RuZn6 in Fm-3m, cubic / r2SCAN / ρ: 7.86 g/cm³ / energy relative to the most stable decomposition products: -35 meV atom⁻¹ / energy of cohesion: 2.32 eV atom⁻¹ / N(EF): 0.41 per eV per atom
Eu3HF5 in Amm2, orthorhombic / r2SCAN / ρ: 6.99 g/cm³ / energy relative to the most stable decomposition products: 16 meV atom⁻¹ / energy of cohesion: 4.98 eV atom⁻¹
RbPbCl3 (rubidium lead trichloride) in R3c, rhombohedral / r²SCAN+rVV10 / ρ: 3.96 g/cm³ / energy relative to the most stable decomposition products: 40 meV atom⁻¹ / energy of cohesion: 3.35 eV atom⁻¹
(PH2Cl)(PCl3)(POCl3)·H2O in P1, triclinic / r²SCAN+rVV10 / ρ: 1.78 g/cm³ / energy relative to the most stable decomposition products: 83 meV atom⁻¹ / energy of cohesion: 3.05 eV atom⁻¹
LiMnIO6 in P312, trigonal / r2SCAN / ρ: 4.72 g/cm³ / energy of cohesion: 3.78 eV atom⁻¹
LaTiTaO6 in C2/c, monoclinic / PBE / ρ: 6.18 g/cm³ / energy of cohesion: 7.22 eV atom⁻¹
Ce2MgNi2 in P4/mbm, tetragonal / r2SCAN / ρ: 6.88 g/cm³ / energy of cohesion: 4.04 eV atom⁻¹ / N(EF): 1.28 per eV per atom
RbBaBi2O6 in Fm-3m, cubic / r2SCAN / ρ: 7.75 g/cm³ / energy of cohesion: 4.08 eV atom⁻¹ / N(EF): 0.07 per eV per atom
MnRhRuO6 in P42nm, tetragonal / r2SCAN / ρ: 6.54 g/cm³ / energy relative to the most stable decomposition products: 16 meV atom⁻¹ / energy of cohesion: 4.94 eV atom⁻¹ / N(EF): 0.18 per eV per atom
Cs5Au3O2 in Pbam, orthorhombic / r²SCAN+rVV10 / ρ: 6.48 g/cm³ / energy relative to the most stable decomposition products: 15 meV atom⁻¹ / energy of cohesion: 2.93 eV atom⁻¹
KCr2F6 in I212121, orthorhombic / r²SCAN+U / ρ: 2.74 g/cm³ / energy relative to the most stable decomposition products: 107 meV atom⁻¹
KLuS2 (potassium lutetium sulfide) in P63/mmc, hexagonal / r2SCAN / ρ: 4.61 g/cm³ / energy relative to the most stable decomposition products: 45 meV atom⁻¹ / energy of cohesion: 4.87 eV atom⁻¹